tetragonal Ca4PbO5 (I4/m); DFT-PBEsol; ε(0): 32.3
monoclinic Li2In2Se3Te (C2), fixed Li2Ga2Se3Te cell; DFT (r2SCAN); ε(0): 8.5
CsAgOsO4 (I-4); r²SCAN+D3(BJ) (remark: doubtful); ε(0): 6.4
orthorhombic BaSrMgAs2 (Cmc21); DFT-PBEsol (remark: doubtful); ε(0): 16.8
rhombohedral CsK3Pb4O6 (R3); DFT (r2SCAN); ε(0): 9.5
rhombohedral CsNa2BiF6 (R3); DFT-PBEsol; ε(0): 7.4
pyrite-type CoPS; DFT (r2SCAN); ε(0): 20.6
triclinic Mg4Zn4Se3S5 (P1); DFT-PBEsol; ε(0): 8.2